With DFT-PBEsol, we obtain for ZrTaV2Ge2 (space group P4mm, No. 99) a K_0 of 184 GPa.
Calculations on TaNbAs2P2 (space group P-1, No. 2) with PET-MAD-S 1.6 (machine-learned potential) yield a K_0 of 128 GPa.
Calculations on BaCa2Zn (space group P4/mmm, No. 123) with MACE-MPA-0 (machine-learned potential) yield a K_0 of 19 GPa.
Calculations on La2AgSi3 (space group P-6m2, No. 187) with PET-OMat-S (machine-learned potential) yield a K_0 of 76 GPa.